{"compound": "zinc-blende GaBi", "space_group": "F-43m", "system": "interstitial H", "method": "r2SCAN+rVV10", "binding energy of one added H atom [eV]": -1.10, "volume that one added H atom takes up [Å³]": -4.1, "change of the cell's net moment with one H atom added [μB]": 0.00}
{"compound": "Ti₈GaC₄", "space_group": "I4/m, tetragonal", "system": "point defect Hᵢ", "method": "DFT (r2SCAN)", "binding energy of one added H atom [eV]": 0.67, "volume that one added H atom takes up [Å³]": 0.4, "change of the cell's net moment with one H atom added [μB]": 0.00}
{"compound": "SrMg2Cu9", "space_group": "P63/mmc", "system": "interstitial H", "method": "DFT (r2SCAN)", "binding energy of one added H atom [eV]": -0.17, "volume that one added H atom takes up [Å³]": 3.8, "change of the cell's net moment with one H atom added [μB]": 0.00}
{"compound": "CaNiVO(PO₄)₂", "space_group": "Pnma, orthorhombic", "system": "point defect Hᵢ", "method": "r2SCAN+U", "binding energy of one added H atom [eV]": 0.48, "volume that one added H atom takes up [Å³]": 5.1, "change of the cell's net moment with one H atom added [μB]": 1}
{"compound": "Zr₃Ni₆Al₂", "space_group": "Im3̄m, cubic", "system": "point defect Hᵢ", "method": "DFT (r2SCAN)", "binding energy of one added H atom [eV]": 0.82, "volume that one added H atom takes up [Å³]": -0.4, "change of the cell's net moment with one H atom added [μB]": 0.00}
{"compound": "Hf₂AuN", "space_group": "P6₃/mmc, hexagonal", "system": "point defect Hᵢ", "method": "DFT (r2SCAN)", "binding energy of one added H atom [eV]": 0.23, "volume that one added H atom takes up [Å³]": 3.4, "change of the cell's net moment with one H atom added [μB]": 0.00}
{"compound": "HoNiHg", "space_group": "Cmcm, orthorhombic", "system": "point defect Hᵢ", "method": "DFT (r2SCAN)", "remark": "4f moments left out", "binding energy of one added H atom [eV]": 0.38, "volume that one added H atom takes up [Å³]": 2.4, "change of the cell's net moment with one H atom added [μB]": 0.00}
{"compound": "TiMoAl₆", "space_group": "P4/mmm, tetragonal", "system": "point defect Hᵢ", "method": "DFT (r2SCAN)", "binding energy of one added H atom [eV]": -0.49, "volume that one added H atom takes up [Å³]": 2.1, "change of the cell's net moment with one H atom added [μB]": 0.00}
{"compound": "Fe₇Pt₆", "space_group": "R3̄m, rhombohedral", "system": "point defect Hᵢ", "method": "DFT (r2SCAN)", "binding energy of one added H atom [eV]": -0.39, "volume that one added H atom takes up [Å³]": 4.0}
{"compound": "Ba2Y2O5", "space_group": "C2/m", "system": "interstitial H", "method": "DFT (r2SCAN)", "remark": "may include the filling of a band", "binding energy of one added H atom [eV]": -1.66}
{"compound": "Sc4Bi3Te", "space_group": "Cmmm", "system": "interstitial H", "method": "r2SCAN+rVV10", "binding energy of one added H atom [eV]": -0.65, "volume that one added H atom takes up [Å³]": 5.9, "change of the cell's net moment with one H atom added [μB]": 0.00}
{"compound": "Zr2TiN2", "space_group": "C2/m", "system": "interstitial H", "method": "DFT (r2SCAN)", "binding energy of one added H atom [eV]": 0.66, "volume that one added H atom takes up [Å³]": 0.5, "change of the cell's net moment with one H atom added [μB]": 0.00}
{"compound": "Mg₂ZnTe₃", "space_group": "Cc, monoclinic", "system": "point defect Hᵢ", "method": "r2SCAN+rVV10", "binding energy of one added H atom [eV]": -1.86, "volume that one added H atom takes up [Å³]": 1.6, "change of the cell's net moment with one H atom added [μB]": 1}
{"compound": "Ni₅Ge₂", "space_group": "P6₃cm, hexagonal", "system": "point defect Hᵢ", "method": "DFT (r2SCAN)", "binding energy of one added H atom [eV]": -0.36, "volume that one added H atom takes up [Å³]": 2.6, "change of the cell's net moment with one H atom added [μB]": 0.00}
{"compound": "KAg₂In₃", "space_group": "P6/mmm, hexagonal", "system": "point defect Hᵢ", "method": "DFT (r2SCAN)", "binding energy of one added H atom [eV]": -0.41, "volume that one added H atom takes up [Å³]": 7.0, "change of the cell's net moment with one H atom added [μB]": 0.00}
{"compound": "Pb₃SnTe₄", "space_group": "P4/mmm, tetragonal", "system": "point defect Hᵢ", "method": "r2SCAN+rVV10", "binding energy of one added H atom [eV]": -1.20, "volume that one added H atom takes up [Å³]": 10.9, "change of the cell's net moment with one H atom added [μB]": 0.00}
{"compound": "Ba₂NiUO₆", "space_group": "Fm3̄m, cubic", "system": "point defect Hᵢ", "method": "DFT (r2SCAN)", "binding energy of one added H atom [eV]": -0.40, "volume that one added H atom takes up [Å³]": 7.4, "change of the cell's net moment with one H atom added [μB]": 0.99}
{"compound": "In2Te", "space_group": "P-3m1", "system": "interstitial H", "method": "r2SCAN+rVV10", "binding energy of one added H atom [eV]": -0.83, "volume that one added H atom takes up [Å³]": 10.3, "change of the cell's net moment with one H atom added [μB]": 0.00}
{"compound": "Cu₇Ga", "space_group": "Fm3̄m, cubic", "system": "point defect Hᵢ", "method": "DFT (r2SCAN)", "binding energy of one added H atom [eV]": -0.48, "volume that one added H atom takes up [Å³]": 3.1, "change of the cell's net moment with one H atom added [μB]": 0.00}
{"compound": "TiGeSi", "space_group": "C2/c, monoclinic", "system": "point defect Hᵢ", "method": "DFT (r2SCAN)", "binding energy of one added H atom [eV]": -0.50, "volume that one added H atom takes up [Å³]": 3.1, "change of the cell's net moment with one H atom added [μB]": 0.00}
{"compound": "alpha-Zr₅Si₄", "system": "point defect Hᵢ", "method": "DFT (r2SCAN)", "binding energy of one added H atom [eV]": 0.47, "volume that one added H atom takes up [Å³]": 0.9, "change of the cell's net moment with one H atom added [μB]": 0.00}
{"compound": "MgB7", "space_group": "Imma", "system": "interstitial H", "method": "DFT (r2SCAN)", "remark": "may include the filling of a band", "binding energy of one added H atom [eV]": -1.29}
{"compound": "Hg₂ZnTe₃", "space_group": "Cc, monoclinic", "system": "point defect Hᵢ", "method": "r2SCAN+rVV10", "binding energy of one added H atom [eV]": -1.61, "volume that one added H atom takes up [Å³]": 24.2, "change of the cell's net moment with one H atom added [μB]": 0.00}
{"compound": "BaZnIn", "space_group": "Pnma, orthorhombic", "system": "point defect Hᵢ", "method": "DFT (r2SCAN)", "binding energy of one added H atom [eV]": 0.31, "volume that one added H atom takes up [Å³]": 7.0, "change of the cell's net moment with one H atom added [μB]": 0.00}